Calculations on Ga2LiNaTe4 in I-4 with r2SCANh yield a formation energy of -0.8 eV atom⁻¹.